Computed values

With r2SCAN+rVV10, we obtain for diiodine pentoxide in P21/c an average phonon frequency of the I atoms of 191 cm^-1 and an average phonon frequency of the O atoms of 397 cm^-1. With r²SCAN, we obtain for PrY3S6 in P21/m a root-mean-square displacement of Pr along one axis at 298 K of 0.082 Å, a root-mean-square displacement of Y along one axis at 298 K of 0.086 Å and a root-mean-square displacement of S along one axis at 298 K of 0.088 Å. With r²SCAN, we obtain for Na6WP4 in P63mc a root-mean-square displacement of Na along one axis at 0 K of 0.073 Å, a root-mean-square displacement of W along one axis at 0 K of 0.032 Å and a root-mean-square displacement of P along one axis at 0 K of 0.056 Å. With r2SCAN + spin-orbit coupling, we obtain for holes in the valence band of Sn2SrF6 in C2/c a Seebeck coefficient S at T = 900 K and doping concentration 1e+18 cm⁻³ of 780 μV K⁻¹, a Seebeck coefficient S at T = 900 K and doping concentration 1e+19 cm⁻³ of 582 μV K⁻¹, a Seebeck coefficient S at T = 900 K and doping concentration 1e+20 cm⁻³ of 383 μV K⁻¹ and a Seebeck coefficient S at T = 900 K and doping concentration 1e+21 cm⁻³ of 182 μV K⁻¹. Calculations on Y2Ti2O5S2 in I4/mmm (at 300 K) with r²SCAN yield a median group velocity vg of the heat carriers in the direction of maximum thermal conductivity of 3.0 km/s and a median τ of heat-carrying phonons along the κ_max direction of 5.9 ps. With HSE06 + spin-orbit coupling, we obtain for holes in the valence band of cesium lead carbonate fluoride in P-6m2 a Seebeck coefficient S at T = 900 K and doping concentration 1e+18 cm⁻³ of 677 μV K⁻¹, a Seebeck coefficient S at T = 900 K and doping concentration 1e+19 cm⁻³ of 479 μV K⁻¹, a Seebeck coefficient S at T = 900 K and doping concentration 1e+20 cm⁻³ of 284 μV K⁻¹ and a Seebeck coefficient S at T = 900 K and doping concentration 1e+21 cm⁻³ of 106 μV K⁻¹. Calculations on ordered Mg0.75Hg0.25O in Pmn21 with r²SCAN yield a static k value of 8.4. Calculations on GaIn4AgSe8 in P-42m with r2SCAN+rVV10 and r2SCAN yield a maximum longitudinal piezoelectric coefficient e33* of 0.29 C m⁻², a largest longitudinal piezoelectric modulus d of 6.9 pC/N, a largest shear piezoelectric strain coefficient of 12.2 pC/N, a magnitude of the hydrostatic piezoelectric strain constant of 0.0 pC/N, a highest longitudinal piezoelectric coefficient g of 68.7 mV m/N and a highest thickness coupling coefficient k_t² of 1.4 %. With r2SCAN + spin-orbit coupling, we obtain for holes in the valence band of half-Heusler NiZrGe (remark: The undoped crystal's own electrons and holes change the coefficient by 10 μV/K or more up to 10¹⁸ per cm³ at 600 K and up to 10¹⁹ at 900 K, and the second set's often at heavier doping and lower temperature too. Those values, of which some even have their sign reversed, hang on the gap, and on giving electrons and holes the same relaxation time. HSE06 gives these bands a gap of 0.82 eV) a largest ratio of power factor to scattering time at room temperature of 21 ×10¹⁰ W/(m K² s), a largest ratio of power factor to scattering time at 600 K of 53 ×10¹⁰ W/(m K² s) and a largest ratio of power factor to scattering time at 900 K of 90 ×10¹⁰ W/(m K² s). With r²SCAN, we obtain for AlSiO3 in P-31m (evaluated at temperature T = 300 K) a κL along a in a single 100 nm grain of 33 W m-1 K-1, a b-axis κph within one 100 nm crystallite of 33 W m-1 K-1 and a κL along c in a single 100 nm grain of 12 W m-1 K-1. Calculations on clinopyroxene MnCaGe2O6 with r2SCAN+U yield a root-mean-square displacement of Ca along one axis at 0 K of 0.049 Å, a root-mean-square displacement of Mn along one axis at 0 K of 0.043 Å, a root-mean-square displacement of Ge along one axis at 0 K of 0.036 Å and a root-mean-square displacement of O along one axis at 0 K of 0.058 Å. With HSE06 + spin-orbit coupling, we obtain for MoW3Te2Se6 in P-6m2 an intrinsic Seebeck coefficient along the a axis at 600 K of -322 μV K⁻¹ and an intrinsic Seebeck coefficient along the a axis at 900 K of -288 μV K⁻¹. With r2SCAN+U, we obtain for calcium ferrite (CaFe2O4) an RMS atomic displacement (O, a axis, 298 K) of 0.071 Å, a √⟨u_b²⟩ of O at 298 K of 0.068 Å and an rms displacement of O along c at 298 K of 0.070 Å. With r2SCAN+rVV10 and r2SCAN, we obtain for InSeS in P21/c a vibrational frequency with the highest IR intensity of 257 cm^-1, a highest infrared intensity among the vibrational modes of 334 km/mol, an IR intensity summed over all modes of 902 km/mol and a highest polar longitudinal optical phonon frequency of 325 cm^-1. With r2SCAN+U, we obtain for CuNiF6 in R-3 (at 300 K) an a-axis phonon thermal conductivity κph of 10 W m-1 K-1, a b-axis lattice thermal conductivity of 10 W m-1 K-1 and a phonon thermal conductivity parallel to c of 15 W m-1 K-1. With r2SCAN + spin-orbit coupling, we obtain for negative charge carriers (e⁻) in Pt3Sr2O8 in C2/m (remark: The undoped crystal's own electrons and holes change the coefficient by 10 μV/K or more up to 10¹⁸ per cm³ at 900 K, and the second set's often at heavier doping and lower temperature too. Those values hang on the gap, and on giving electrons and holes the same relaxation time. r2SCAN usually makes a gap too narrow. HSE06 gives these bands a gap of 2.90 eV) a Seebeck coefficient S at T = 600 K and doping concentration 1e+18 cm⁻³ of -736 μV K⁻¹, a Seebeck coefficient S at T = 600 K and doping concentration 1e+19 cm⁻³ of -538 μV K⁻¹, a Seebeck coefficient S at T = 600 K and doping concentration 1e+20 cm⁻³ of -340 μV K⁻¹ and a Seebeck coefficient S at T = 600 K and doping concentration 1e+21 cm⁻³ of -145 μV K⁻¹.